Calculations on CCHCC* → CHC* + C2* on W(110) with optB88-vdW//rev-vdW-DF2 (remark: not checked against measurements) yield a ΔE_r (each adsorbed species calculated separately) of -1.29 eV.
Calculations on surface decomposition of SiHF3* to SiHF2* + F* on the Si termination of NiSi2(111) with optB88-vdW//rev-vdW-DF2 (remark: not checked against measurements) yield a ΔE_r (each adsorbed species calculated separately) of -0.46 eV.
With r2SCAN+rVV10, we obtain for the reaction MoF6 → MoF5* + F* (dissociative adsorption) on clean iridium (111) surface (lateral cell area of 1.02 nm²) (remark: not checked against measurements; other bonds change too) a reaction energy relative to the separated reactants of -0.76 eV.
Calculations on the reaction Mo(cht)(CO)3 → C10H7MoO3* + H* (by C-H scission; Mo(cht)(CO)3 = tricarbonyl(cycloheptatriene)molybdenum) on clean C54-TiSi2(001) surface (slab cell with a surface area of 1.57 nm²) with rev-vdW-DF2//r2SCAN+rVV10 (remark: not checked against measurements; other bonds change too; the slab has a lower form) yield an energy of the adsorbed products relative to the separated reactants of -2.23 eV.
Calculations on the reaction CH3C(CH2)(CH3)N* → CH3C(CH2)CH3* + N* on Si-terminated tetragonal WSi2(112) with RPBE//rev-vdW-DF2 (remark: not checked against measurements) yield a ΔE_r (each adsorbed species calculated separately) of -0.02 eV.
With RPBE//rev-vdW-DF2, we obtain for the reaction CH2C(CH2)CCH* → CH2C(CH)CCH* + H* on Ru/Si-terminated CsCl-type RuSi(110) (remark: not checked against measurements) a ΔE_r (each adsorbed species calculated separately) of 0.48 eV.
Calculations on CH3C(C)CHC(C)CH3(a) → CH3C(C)CH(a) + CH3CC(a) on oxygen-precovered ruthenium (0001) at 9.8 O nm⁻² (lateral cell area: 1.02 nm²) with rev-vdW-DF2 (remark: not checked against measurements) yield a ΔE_r (each adsorbed species calculated separately) of 1.13 eV.
With rev-vdW-DF2, we obtain for P(CH3)3(ads) → P(CH3)2(ads) + CH3(ads) on Al-terminated theta-CuAl2(001) (remark: not checked against measurements) a ΔE_r (each adsorbed species calculated separately) of -0.20 eV.